At the DD-r2SCANH level, K₃VSe₄ (space group I-43m) (on the lattice of Tl3VSe4) shows a calculated band gap of 2.67 eV.
According to hybrid DFT (HSE06), BaZn₂Ni (space group R3m) has a calculated band gap of 0.00 eV.
According to r2SCAN+SOC, Ge₂Si₃C₃ (space group P3m1) has a calculated band gap of 0.00 eV.
At the hybrid DFT (HSE06) level, Mn₄GaC (space group I422) (remark: not the ground state; doubtful) shows a calculated band gap of 0.00 eV.
At the WC level, In₂NAs (space group P3m1) (+3% biaxial strain in the (10-10) plane) shows a calculated band gap of 0.00 eV.
At the DFT (PBEsol) level, Zn₃Se₂O (space group Cmc2₁) shows a calculated band gap of 0.97 eV.
At the HISS+SOC level, HfW₂N₂ (space group Immm) shows a calculated band gap of 0.00 eV.
According to MS-PBEl, cubic antiperovskite Ca₃AuN (-1.2% uniaxial strain along [001]) has a calculated band gap of 0.00 eV.
According to HISS+SOC, AgIn₃Sb₂Te₂ (space group P-4m2) (+3% biaxial strain in the (001) plane, other dimensions held) has a calculated band gap of 0.31 eV.
At the hybrid DFT (HSE06) level, ScTaP₂ (space group R-3m) (on the lattice of ScZrP2) shows a calculated band gap of 0.00 eV.
At the DFT (PBEsol) level, ScHfCo₄ (space group F-43m) shows a calculated band gap of 0.00 eV.
At the vdW-DF3-opt1 level, Ir2Si (space group Fm-3m) shows a calculated band gap of 0.00 eV.